First-principles data

compound; case; method; remark; lower limit of log10 of the uptake-rate ratio Cu(111)/TiO2 at 150 °C; lower limit of log10 of the uptake-rate ratio Cu(111)/TiO2 at 250 °C; lower limit of log10 of the uptake-rate ratio Cu(111)/TiO2 at 350 °C; upper limit of log10(R_Cu(111)/R_TiO2) for uptake at 150 °C; upper limit of log10(R_Cu(111)/R_TiO2) for uptake at 250 °C; upper limit of log10(R_Cu(111)/R_TiO2) for uptake at 350 °C
pair of bare Cu(111) and, as its reference, amorphous TiO2 with 4.1 OH/nm²; initial uptake of dichlorobis(cyclopentadienyl)hafnium with no inhibitor, 10 Pa precursor partial pressure; transition-state theory on r²SCAN+rVV10 (no better than guessing on published processes); "this method missed its lab check on sticking probabilities; first steps on ideal surfaces, not a film's selectivity; one patch of a glass that a learned potential made; the limits are for a further step that takes 1 s or no time; this approach missed its lab check on selectivity; uptake on Cu(111) may be too high; uptake on TiO2 may be too high"; -3.1; -4.9; -5.3; 0.0; 0.5; 1.0